Computed values

Crystal; Case; Method; Remark; Result
H/Si(100)-(2×1) with one H at each end of every dimer; reaction Si-H* + Ta(OEt)5 → Si-Ta(OEt)4* + EtOH (ligand exchange on a hydrogen-ended surface), 1.18 nm² supercell; HSE06-D3(BJ)//r2SCAN+rVV10; its k-points omit Γ, so the gap may be too wide; "computed gap of the thin slab with its surface states (before the step) 2.12 eV; highest occupied level of the slab (before the step, relative to vacuum) -5.51 eV; lowest unoccupied level of the slab (before the step, relative to vacuum) -3.39 eV; computed gap of the thin slab with its surface states (after the step, with any gaseous product gone) 2.13 eV; highest occupied level of the slab (after the step, with any gaseous product gone, relative to vacuum) -4.95 eV; lowest unoccupied level of the slab (after the step, with any gaseous product gone, relative to vacuum) -2.82 eV"
F-Ge(111) surface with each top Ge atom singly terminated; "etch step (*Ge)2GeF2 + H(g) → (*Ge)GeHF2 + *Ge• (H• breaking the Ge-Ge back bond; once the site has reacted with 1 F2), 1.25 nm² surface cell"; HSE06-D3(BJ)//r2SCAN+rVV10; "an adsorbed atom starts beneath the surface; its k-points omit Γ, so the gap may be too wide"; "computed gap of the thin slab with its surface states (before the step) 1.84 eV; highest occupied level of the slab (before the step, relative to vacuum) -7.89 eV; lowest unoccupied level of the slab (before the step, relative to vacuum) -6.05 eV; computed gap of the thin slab with its surface states (with the products adsorbed) 1.01 eV"
α-cristobalite SiO2(101) with 4.9 single silanols per nm²; etch step (*O)SiF3 + HF(g) + H2O(g) → *OH + H2O(g) + SiF4(g) (HF breaking the last Si-O back bond, with H2O as the proton's relay), 1.63 nm² cell; r2SCAN+rVV10; -; "computed gap of the thin slab with its surface states (before the step) 6.68 eV; computed gap of the thin slab with its surface states (after the step, with any gaseous product gone) 6.59 eV"